## AgInTeSe (space group #7)
PET-OMat-S (machine-learned potential) results
transverse speed of sound in a polycrystal: 1.537 km/s
elastic Debye temperature: 162.1 K

## Mn<sub>6</sub>Fe<sub>3</sub>Co<sub>2</sub>Ni (space group #8)
MACE-MPA-0 (machine-learned potential) results
transverse speed of sound in a polycrystal: 3.417 km/s
elastic Debye temperature: 514.3 K